With HSE06+SOC, we obtain for P for Si in plane 4 (site 1, with 4 Si as neighbours) at a contact of amorphous Ti0.50Si0.50 on Si, sample 3 a segregation energy E_seg from the bulk of -0.18 eV and an electron Schottky barrier shift ΔφBn of -0.403 eV.

With r2SCAN (VASP, unrelaxed, k points: 2, spin: False), we obtain for boron replacing silicon at site 3 (surrounded by 3 Co and 2 Si) in atomic plane 1 of sample 4 of an amorphous Co0.50Si0.50 contact on silicon a segregation energy E_seg from the bulk of -0.45 eV and an electron Schottky barrier shift ΔφBn of 0.120 eV.

Calculations on substitutional As on Si site 1 (2 Ge and 2 Si neighbors) in layer 3 of the a-Ti0.50(Si,Ge)0.50/Si0.5Ge0.5 interface (sample 6) with HSE06+SOC yield a segregation energy E_seg from the bulk of -0.94 eV and an electron Schottky barrier shift ΔφBn of -0.460 eV.

With r2SCAN (our DFT code, on VASP's structure), we obtain for substitutional Sn on Si site 1 (1 Ge and 3 Si neighbors) in layer 3 of the a-Ti0.50(Si,Ge)0.50/Si0.5Ge0.5 interface (sample 13) a segregation energy E_seg from the bulk of 0.05 eV and an electron Schottky barrier shift ΔφBn of 0.058 eV.

Calculations on substitutional Al on Si site 1 (2 Mo and 2 Si neighbors) in the film of the amorphous Mo0.33Si0.67/Si contact (sample 3) with HSE06+SOC yield a segregation energy E_seg from the bulk of -1.67 eV and an electron Schottky barrier shift ΔφBn of -0.102 eV.

With HSE06+SOC, we obtain for gallium replacing silicon at site 3 (surrounded by 1 Ti and 3 Si) in atomic plane 1 of sample 4 of an amorphous Ti0.33Si0.67 contact on silicon a segregation energy E_seg from the bulk of -1.20 eV and an electron Schottky barrier shift ΔφBn of 0.140 eV.

With r2SCAN (our DFT code, on VASP's structure, k points: 3), we obtain for As_Si at the a-Ti0.50Si0.50/Si interface (wide sample 1, layer 2, site 7, nearest neighbors: 2 Ti, 4 Si) a segregation energy E_seg from the bulk of -0.55 eV and an electron Schottky barrier shift ΔφBn of -0.079 eV.

With HSE06+SOC, we obtain for Sb substituting for Si in atomic layer 2 (site 3, coordinated by 1 Ti, 3 Ge and 1 Si) in sample 4 of an amorphous Ti0.33(Si,Ge)0.67 contact on Si0.5Ge0.5 a segregation energy E_seg from the bulk of -0.39 eV and an electron Schottky barrier shift ΔφBn of -0.258 eV.

Calculations on sample 4 of an amorphous Ti0.33(Si,Ge)0.67 contact on Si0.5Ge0.5 with the B dopant next to 1 Ti at void site 2 of the film with HSE06 (VASP, unrelaxed) yield a segregation energy E_seg from the bulk of -0.53 eV and an electron Schottky barrier shift ΔφBn of 0.059 eV.

With r2SCAN (our DFT code, on VASP's structure), we obtain for P for Si in plane 2 (site 4, with 1 Ni, 2 Ge and 2 Si as neighbours) at a contact of amorphous Ni0.50(Si,Ge)0.50 on Si0.5Ge0.5, sample 4 a segregation energy E_seg from the bulk of -1.07 eV and an electron Schottky barrier shift ΔφBn of -0.151 eV.

With r2SCAN (our DFT code, on VASP's structure), we obtain for B for Si in plane 3 (site 2, with 4 Si as neighbours) at a contact of amorphous Hf0.50Si0.50 on Si, sample 1 a segregation energy E_seg from the bulk of -0.52 eV and an electron Schottky barrier shift ΔφBn of 0.583 eV.

With HSE06+SOC, we obtain for substitutional S on Si site 2 (1 Ge and 3 Si neighbors) in layer 3 of the a-Ti0.33(Si,Ge)0.67/Si0.5Ge0.5 interface (sample 4) a segregation energy E_seg from the bulk of -1.25 eV and an electron Schottky barrier shift ΔφBn of -0.200 eV.

With r2SCAN (our DFT code, unrelaxed, k points: 4), we obtain for B_Si at the a-Ti0.50Si0.50/Si contact (plane 4, site 2, 4 Si neighbours, sample 26) a segregation energy E_seg from the bulk of -0.69 eV and an electron Schottky barrier shift ΔφBn of 0.584 eV.

With HSE06 (VASP, unrelaxed, k points: 2), we obtain for In for Si in plane 1 (site 2, with 1 Ti, 2 Ge and 2 Si as neighbours) at a contact of amorphous Ti0.33(Si,Ge)0.67 on Si0.5Ge0.5, sample 2 a segregation energy E_seg from the bulk of -0.59 eV and an electron Schottky barrier shift ΔφBn of 0.206 eV.

With HSE06+SOC, we obtain for Sb_Si at the a-Ni0.50Si0.50/Si contact (plane 4, site 3, 4 Si neighbours, sample 4) a segregation energy E_seg from the bulk of -0.71 eV and an electron Schottky barrier shift ΔφBn of -1.145 eV.

With HSE06+SOC, we obtain for phosphorus replacing silicon at site 3 (surrounded by 2 Ni and 2 Si) in atomic plane 1 of sample 2 of an amorphous Ni0.50Si0.50 contact on silicon a segregation energy E_seg from the bulk of -0.78 eV and an electron Schottky barrier shift ΔφBn of -0.153 eV.

With r2SCAN (our DFT code, on VASP's structure), we obtain for substitutional C on Si site 2 (2 Ge and 2 Si neighbors) in layer 3 of the a-Ti0.62(Si,Ge)0.38/Si0.5Ge0.5 interface (sample 1) a segregation energy E_seg from the bulk of -0.2 eV and an electron Schottky barrier shift ΔφBn of 0.014 eV.

With HSE06+SOC, we obtain for S_Si at the a-Pt0.50Si0.50/Si contact (plane 2, site 2, 4 Si neighbours, sample 4) a segregation energy E_seg from the bulk of -1.68 eV and an electron Schottky barrier shift ΔφBn of -0.778 eV.

With r2SCAN (VASP, unrelaxed), we obtain for P for Ge in the film (site 3, with 5 Ti and 2 Ge as neighbours) at a contact of amorphous Ti0.50Ge0.50 on Ge, sample 1 a segregation energy E_seg from the bulk of -1.02 eV and an electron Schottky barrier shift ΔφBn of -0.053 eV.

Calculations on Sb_Si at the a-Ti0.50Si0.50/Si contact (plane 3, site 1, 4 Si neighbours, sample 17) with r2SCAN (VASP, unrelaxed, k points: 4, spin orbit: False) yield a segregation energy E_seg from the bulk of -0.26 eV and an electron Schottky barrier shift ΔφBn of -0.490 eV.

Calculations on substitutional S on Si site 2 (5 Ti and 3 Si neighbors) in the film of the amorphous Ti0.50Si0.50/Si contact (sample 1) with r2SCAN (our DFT code, on VASP's structure) yield a segregation energy E_seg from the bulk of -1.73 eV and an electron Schottky barrier shift ΔφBn of 0.047 eV.

With HSE06+SOC, we obtain for Al for Ge in plane 1 (site 2, with 3 Ti, 2 Ge and 1 Si as neighbours) at a contact of amorphous Ti0.50(Si,Ge)0.50 on Si0.5Ge0.5, sample 10 a segregation energy E_seg from the bulk of -0.51 eV and an electron Schottky barrier shift ΔφBn of 0.071 eV.

Calculations on phosphorus replacing silicon at site 1 (surrounded by 2 Pt and 2 Si) in atomic plane 1 of sample 2 of an amorphous Pt0.50Si0.50 contact on silicon with r2SCAN (VASP, relaxed, k points: 4, spin orbit: False) yield a segregation energy E_seg from the bulk of -0.78 eV, an electron Schottky barrier shift ΔφBn of -0.093 eV and a volume change on adding the dopant of 3.34 Å3.

With r2SCAN (VASP, relaxed), we obtain for Ga for Si in plane 2 (site 1, with 1 Ge and 3 Si as neighbours) at a contact of amorphous Ti0.62(Si,Ge)0.38 on Si0.5Ge0.5, sample 3 a segregation energy E_seg from the bulk of -0.3 eV, an electron Schottky barrier shift ΔφBn of 0.112 eV and a volume change on adding the dopant of 0.528 Å3.

With r2SCAN (VASP, relaxed, k points: 4), we obtain for selenium incorporated interstitially in an amorphous Ti0.50Si0.50 film contacting Si (site 2 of sample 1, with 2 titanium and 6 silicon neighbors) a segregation energy E_seg from the bulk of -2.21 eV, an electron Schottky barrier shift ΔφBn of 0.126 eV and a volume change on adding the dopant of 18.0 Å3.

Calculations on As_Si at the a-Co0.50Si0.50/Si contact (plane 4, site 2, 4 Si neighbours, sample 2) with r2SCAN (our DFT code, on VASP's structure, cutoff ev: 600) yield a segregation energy E_seg from the bulk of -0.65 eV and an electron Schottky barrier shift ΔφBn of -0.840 eV.

Calculations on In for Si in plane 5 (site 3, with 4 Si as neighbours) at a contact of amorphous Ti0.50Si0.50 on Si, sample 8 with HSE06 (VASP, unrelaxed, k points: 4, spin orbit: False) yield a segregation energy E_seg from the bulk of -0.41 eV and an electron Schottky barrier shift ΔφBn of 1.183 eV.

Calculations on the P-doped a-Ti0.50(Si,Ge)0.50/Si0.5Ge0.5 contact (sample 9, dopant on Ge site 3 in plane 2, with 2 Ge and 2 Si neighbors) with HSE06+SOC yield a segregation energy E_seg from the bulk of -0.49 eV and an electron Schottky barrier shift ΔφBn of -0.140 eV.

With HSE06+SOC, we obtain for Sn for Si in plane 2 (site 2, with 4 Si as neighbours) at a contact of amorphous Ti0.33Si0.67 on Si, sample 4 a segregation energy E_seg from the bulk of 0.04 eV and an electron Schottky barrier shift ΔφBn of -0.024 eV.

With HSE06+SOC, we obtain for phosphorus replacing silicon at site 2 (surrounded by 1 Co and 4 Si) in atomic plane 2 of sample 1 of an amorphous Co0.50Si0.50 contact on silicon a segregation energy E_seg from the bulk of -0.92 eV and an electron Schottky barrier shift ΔφBn of -0.200 eV.

With HSE06+SOC, we obtain for the Se-doped Si0.5Ge0.5/a-Ti0.50(Si,Ge)0.50 junction (wide sample 5, dopant on Si site 4 in layer 5, 4 neighboring Si) a segregation energy E_seg from the bulk of -0.64 eV and an electron Schottky barrier shift ΔφBn of -0.662 eV.

Calculations on Sn_Si at the a-Mo0.33Si0.67/Si contact (plane 2, site 1, 4 Si neighbours, sample 2) with r2SCAN (our DFT code, on VASP's structure, k points: 4, spin orbit: False) yield a segregation energy E_seg from the bulk of -0.07 eV and an electron Schottky barrier shift ΔφBn of -0.084 eV.